Calculated properties

O vacancy in the vicinity of the a-SiO2/a-ZrO2 interface, 3.0 Å into the amorphous ZrO2 from interface 2, at a site bonded to 4 Zr | HISS (remark: one site in one model; a metastable level in HSE06; the glass itself may hold the carrier; the same calculation in HSE06 missed its lab check) | trap energy E_T − E_V for the +1/0 transition, with respect to the a-ZrO2 valence band: 5.07 eV
Re [P6_3/mmc], indium impurity atoms dissolved | PBEsol on r²SCAN geometries (remark: the same calculation in r2SCAN missed its lab check on differences between solutes) | activation energy for vacancy-mediated diffusion at equilibrium, referenced to the most stable site: 4.95 eV
[Cu(C4H4O5)(H2O)3]- (solvent: water), roughly seesaw, singlet, ligand bound by 1 carboxyl O, protonated at alcohol O; ligand, in any protonation state: L-malate | ωB97M-V/SMD//B3LYP-D4 with no outer waters | HOMO energy: -8.129 eV | LUMO energy (may be a diffuse state): 0.644 eV | implicit-solvent free energy of solvation: -350.6 kJ mol⁻¹ | μ (center-of-mass origin): 19.04 D
thermal ALD of Pt on Pt(111) using Pt(CH2CHCH2)2 and H2O, doses: 10 Pa for 2 s then 100 Pa for 10 s, with 5 s purges | a mean-field microkinetic model on r²SCAN+rVV10//rev-vdW-DF2 (worse than guessing on published processes) (remark: this model missed its lab check; the precursor already loosens a ligand as it lands; the model has no sink for the precursor's carbon, so any that stays limits growth; near this end, growth that counts as self-limited may still rise with the dose) | T_min of the ALD window (scan range 50–400 °C): 400 °C
bare Mo(110), O atom (bonded to C, and to 3 Mo of the surface) of intact adsorbed Ru(acac)3, coverage 0.65 per nm² | r²SCAN ΔSCF on r²SCAN+rVV10 geometries (remark: its lab check passed, but had no case like this; partly dissociated, with a bond stretched by over 18%; at best metastable, as a reacted form is lower) | BE(O 1s) relative to the Fermi edge with single-line experimental calibration: 532.02 eV
otherwise H-saturated Si(111), reaction Si3H8(g) → Si2H5* + SiH3* (dissociative adsorption) at two neighbouring top atoms (bare Si and bare Si), 1.15 nm² cell | transition-state theory on r²SCAN+rVV10 (remark: this method missed its lab check on barriers; a lower path may exist) | log10 of the rate coefficient in s⁻¹ for crossing the barrier out of the adsorbed state at 800 °C: 10.2 | log10 of the rate coefficient in s⁻¹ for crossing the barrier out of the adsorbed state at 1000 °C: 10.6
HfO2 [Pca21], N on O's site next to Sc on Hf's site, charge +1, spin 1/2, on the O site with 3 Hf at a mean 2.10 Å, about C1 symmetry, nucleus: O with 3 Hf at 2.04 to 2.13 Å, 2.56 Å from the atom with the most spin | PBEsol on HSE06 geometries (remark: the electron may be partly the host's own) | isotropic ¹⁷O HFCC: -8.33 MHz | anisotropic part b of the ¹⁷O hyperfine interaction (A∥ = a_iso + 2b): -6.60 MHz | electric quadrupole interaction constant eQV_zz/h of O-17: 1.47 MHz | Voronoi spin population of the atom: 0.042 electrons
SiH3OCH(CH3)2 on Si/Ti-terminated Ti5Si3(0001) | detailed balance with unit sticking on r²SCAN+rVV10//rev-vdW-DF2 (remark: the same calculation in rev-vdW-DF2 missed its lab check on binding energies; run without spin, with rev-vdW-DF2's change with spin added; the program warned about an electronic state) | log10 of the rate constant for desorption in s⁻¹ at 200 °C: -14.4 | log10 of the rate constant for desorption in s⁻¹ at 300 °C: -8.6 | log10 of the rate constant for desorption in s⁻¹ at 400 °C: -4.5
α-GaN, pair made of a vacancy on the gallium sublattice and a calcium-for-gallium substitution (V_Ga–Ca_Ga), net spin 2 μB at charge -2 and 1 μB at charge -3 | r²SCAN + one-dimensional multiphonon theory with HSE06 coupling (remark: one charge is never the lowest (negative U); the pair isn't bound at some charges; from an extrapolated curve; depends on where the coupling is taken; such values missed their lab check badly, and real capture can be far faster) | direct multiphonon electron capture cross-section at 300 K, charge state -2: 1.2e-22 cm²
reaction Ni(dmap)2* → Ni(CH3N(CH3)CH2C(CH3)O)(dmap)* + H* on Ni/Si-terminated NiSi(111) precovered with 5.2 Cl per nm², 1.54 nm² cell, dmap: 1-dimethylamino-2-propoxide | optB88-vdW//rev-vdW-DF2 (remark: the same calculation in rev-vdW-DF2 missed its lab check on clean surfaces' barriers; the layer rearranges into a higher form than its reference, and a lower one may exist; the search may have missed a lower arrangement of the layer) | reaction barrier measured from the adsorbed reactant: 1.57 eV | apparent activation energy relative to the gas-phase reactant: -1.39 eV
iridium (100) surface, bare before adsorption, with 0.9 × 10¹⁴ I atoms/cm² adsorbed, 1.18 nm² cell | rev-vdW-DF2//r²SCAN+rVV10 (remark: r2SCAN+rVV10 missed its lab check on level shifts) | surface work function: 5.28 eV | ΔΦ relative to the unmodified surface: -0.52 eV
pristine TiC(100), ordered monolayer of the amine C12H27N (R-NH2 → RNH2*, R = dodecyl), 5.36 molecules per nm², 1 per cell | r²SCAN+rVV10 on rev-vdW-DF2 geometries (remark: not checked against measurements) | reaction energy per molecule relative to the uncoated surface and gas-phase molecules (negative = favorable): -1.78 eV | work function of the unfunctionalized surface: 4.54 eV